First-principles data

gas-phase adduct of InCl₃ with H₂O₂ preceding protonolysis to In(OOH)Cl₂ and HCl, spin multiplicity 1 by PBE0-D3(BJ)//ωB97X-D3(BJ) (remark: not checked against measurements) => enthalpy minus the summed enthalpies of the isolated reactants, all at 298 K -70.6 kJ mol⁻¹
α-cristobalite SiO2(101) with 4.9 single silanols per nm², band of the Ru-C stretch of CH bonded to two C and Ru (one mode per cell) at the reacting site before the step O-Ru(C5H5)* + H2O + H2O → O-Ru(OH)* + CpH + H2O (earlier: RuCp2 binds at O-H and loses Cp as CpH), 1.6 nm² cell by r²SCAN+rVV10 (remark: not checked against measurements; less sure, as it couples to atoms that were held) => per-cell infrared absorption intensity for light polarized normal to the surface 0.0 km/mol
single W adatom on a coherently strained Re bilayer on a substrate of Ru(0001) by RPBE (remark: the same calculation in r2SCAN+rVV10 missed its lab check on metal adatoms; the added element's arrangement is assumed) => adsorption energy referenced to the isolated gas-phase atom (negative if bound) -5.834 eV
gas-phase abstraction Ti(CH3CH(CH3)O)4 + CH3 → Ti(CH3CH(CH3)O)3(CH3C(CH3)O) + CH4 by ωB97X-D3(BJ) => q_Ti (Hirshfeld, product 1) 0.59 e, length of the newly formed C–H bond in the second product 1.10 Å, BO_Mayer(C–H) of the new bond in product 2 1.00, Hirshfeld charge of the carbon atom in the second product -0.17 e
bixbyite Y₂O₃, Zr_Y-Si_Y complex, charge -1, C1 symmetry, local vibrational mode: the 2nd highest of 2 found about its light atoms, mainly a stretch of O-Si by r2SCAN (remark: its lab check passed, but had no case like this) => ²⁸Si→³⁰Si isotope shift of the harmonic frequency for the defect's Si atom -5.3 1/cm, ¹⁶O → ¹⁸O isotope shift of the harmonic frequency for an O atom 1.72 Å from the defect Si atom -22.8 1/cm
a shorted capacitor of tetragonal (P4mm) BaTiO3 (001) on SrO-ended SrRuO3(001) and under Au(001), 17 cation planes thick, ending in TiO2, cubic perovskite SrRuO3 and fcc Au strained to fit the film, abrupt single-domain model, polarized away from the top interface, planes counted from the interface that the polarization points away from by r²SCAN+rVV10 (remark: not checked against measurements) => DOS at the Fermi level in cation layer 1 0.051 per eV per cation, DOS at the Fermi level in cation layer 2 0.0024 per eV per cation, DOS at the Fermi level in cation layer 3 0.0046 per eV per cation, DOS at the Fermi level in cation layer 4 4.7e-05 per eV per cation, DOS at the Fermi level in cation layer 5 0.00033 per eV per cation, DOS at the Fermi level in cation layer 6 2.3e-06 per eV per cation
TiN/o-ZrO₂/TiN stack in short circuit ((001)-oriented Pca2_1 film, Ti-terminated (111) electrodes), 8 cation planes thick, rock-salt TiN strained to fit the film, abrupt single-domain model, polarization counted from cubic fluorite, with 1/2 N added for each outermost cation at its top interface, polarized toward the top interface by HSE06 band edges on the r²SCAN+rVV10 line-up (remark: this method missed its lab check) => electron SBH at the interface on the tail side of the polarization vector 1.33 eV, electron Schottky barrier height with polarization pointing toward the interface 0.92 eV, p-type SBH (polarization away from the interface) 4.23 eV, p-type SBH (polarization into the interface) 4.63 eV
gaseous HfCl2(NEt2), name: dichloro(diethylamido)hafnium by binary-encounter-Bethe (BEB) theory on G0W0 levels//ωB97X-D3(BJ) (remark: not checked against measurements) => σ_max (total electron-impact ionization) 25.7 Å², electron energy at the ionization cross section maximum 70 eV
the aqueous oxidation of the Ge-Ge bond of GeH2(GeH3)-GeH3 (a cluster model of germanium) by peracetic acid, 3 further explicit waters, etchant at 1 mol/L, one-step oxidation by PBE0-D3(BJ)/SMD//B3LYP-D4 (remark: this method missed its lab check; ωB97M-V's barriers for Ge and SiGe are far above those from measured etch rates) => common logarithm of the transition-state theory (TST) rate per bond per second in 1 molar etchant at 25 °C -9.0
aqueous [WOCl2(OH)2(H2O)]⁻, octahedral, doublet by ωB97M-V/SMD//B3LYP-D4 with 12 explicit outer waters => combined IAO charge of all outer-sphere H2O molecules -0.02 e
amorphous In-Ga-Zn oxide (In:Ga:Zn = 1:3:6), O atom (bonded to 2 Ga and 1 Zn; 3.60 Å from the defect) at interstitial H (charge -1; as a hydroxyl; nearest metals Zn at 2.4 Å, In at 2.6 Å, Ga at 2.6 Å, Ga at 2.6 Å and Zn at 2.7 Å) by r2SCAN (remark: such values missed their lab check; a learned potential made the glass; metals trap two of the electrons, and in HSE06 such forms are almost never as stable as charge +1) => ¹⁷O NMR quadrupolar coupling parameter C_Q 5.17 MHz, quadrupolar asymmetry parameter ηQ 0.45
isolated Zn adatom at the B-type step (triangular microfacet) on Cu(111) by transition-state theory on RPBE with r²SCAN+rVV10's prefactor (remark: the same calculation in r2SCAN+rVV10 missed its lab check on barriers) => step-edge diffusion hop rate per path along the lower side of the step at 25 °C 2e+08 s⁻¹, step-edge diffusion hop rate per path along the lower side of the step at 100 °C 1.3e+09 s⁻¹, step-edge diffusion hop rate per path along the lower side of the step at 250 °C 1.1e+10 s⁻¹, step-edge diffusion hop rate per path along the lower side of the step at 400 °C 3.6e+10 s⁻¹
cubic C (space group Fd-3m), Tc_C defect, total magnetization (μB): 1 for q = 0, 0 for q = -1 by r2SCAN (remark: such values missed their lab check) => luminescence band width at 0 K for capture of an electron by the defect with charge 0 0.13 eV, PL FWHM (0 K, hole capture, initial charge -1) 0.13 eV
tetragonal LaSi₂ (space group I4₁/amd), randomly placed La atoms on Si sites, c = 6.2/100 per lattice site, or 9% relative to Si sites only, static ions, directional average by r²SCAN + Kubo-Greenwood on PBEsol geometries (remark: from only two cells; the lattice partly rebuilt itself on relaxing; a cell changed shape, which a film might not allow) => residual electrical resistivity 108 micro-ohm cm, ratio of residual resistivity ρ0 to defect content 17 μΩ cm per % of sites
otherwise clean (110)-oriented GaAs surface, reaction SH* → S* + H* (decomposition of an adsorbed fragment; the group's H moves to a surface As atom that is bonded to its site) at two bonded surface atoms (Ga-SH and As-H), in-plane supercell area 1.35 nm² by r²SCAN+rVV10 (remark: this method missed its lab check on barriers) => activation barrier 1.92 eV, ΔE‡_rev 0.67 eV
the reaction cyclo[C(CH3)(SiCl3)CHCHCHCH]* → cyclo[C(CH3)(SiCl2)CHCHCHCH]* + Cl* on Si-terminated ZrSi2(021) (axes c < a < b) by rev-vdW-DF2 (remark: not checked against measurements) => ΔE of reaction with adsorbates at infinite separation -1.18 eV